We ran r²SCAN on r²SCAN+rVV10 geometries on a slab model of the tetragonal Hf0.5Zr0.5O2 (110) surface (P42/nmc, free-standing, 6 cation layers) (3.6 × 3.6 × 5.2 Å cell setting, Hf/Zr ordered in alternate layers, 2 excess O bound as peroxide per 26 Å² of each surface) (remark: not checked against measurements; it may have no barrier to the lower form; only metastable) and found that its surface energy (mean of both faces, relative to the crystal and free O2 at 0 K) is 2.1 J/m², its total energy referenced to the bulk monoclinic (P21/c) crystal and isolated O2 molecules at T = 0 K is 699.2 meV per cation, its adsorption energy per O atom as peroxide, relative to the bare film and O2 (negative if favorable) is 0.184 eV and its absolute electrostatic potential energy difference between the vacuum regions on either side of the slab is 0.01 eV.
When a freestanding (100)-oriented monoclinic HfO2 (P21/c) thin film with a thickness of 6 cation layers (27 Å² surface cell, 2 × (one O swapped for 2 F) on each of the top and bottom faces) is calculated with r²SCAN on r²SCAN+rVV10 geometries (remark: not checked against measurements), the surface energy (mean of both faces, relative to the crystal and free HF and H2O at 0 K) is -1.0 J/m², the relative energy ΔE with the bulk m-phase (P21/c) and isolated HF and H2O at 0 K as reference states is -274.0 meV per cation, the total-energy change per oxygen atom of the bare film replaced by 2 F, with uptake of HF and release of H2O (exothermic if negative) is -2.490 eV and the absolute electrostatic potential energy difference between the vacuum regions on either side of the slab is 0.00 eV.
We ran r²SCAN on r²SCAN+rVV10 geometries on a vacuum-separated ZrO2 (010) slab containing 6 cation planes and constructed from the non-centrosymmetric orthorhombic structure (space group Pca2_1) (biaxially strained by -3%, bare surfaces, polar axis [001]) (remark: not checked against measurements) and found that its surface energy (mean of both faces, relative to the equally strained crystal) is 1.8 J/m², its E_rel (ref. bulk m-phase, P21/c, at zero strain) is 623.7 meV per cation, its bulk energy change from the unstrained monoclinic (P21/c) phase to the parent crystal at the slab's strain is 140.4 meV per cation and its absolute electrostatic potential energy difference between the vacuum regions on either side of the slab is 0.03 eV.